First-principles data

Q: What does LAK on r2SCAN geometries give for a Zn atom (bonded to 3 O; to 4 O without the defect; 2.60 Å from the defect) at an O vacancy holding one H (charge +1; as H on metal; the missing O was bonded to 2 Ga and 1 Zn; nearest metals Ga at 1.8 Å, Ga at 1.8 Å, Zn at 2.6 Å, Zn at 3.2 Å and Ga at 3.4 Å) in amorphous In-Ga-Zn oxide (In:Ga:Zn = 1:3:6) (remark: such values missed their lab check; a learned potential made the glass)?
A: The C_Q (e²qQ/h) of ⁶⁷Zn is 56.5 MHz.

Q: What does PBEsol give for a lone Ni adatom at a square-microfaceted A step on Cu(111)?
A: The step-foot site energy referenced to the terrace is -0.911 eV.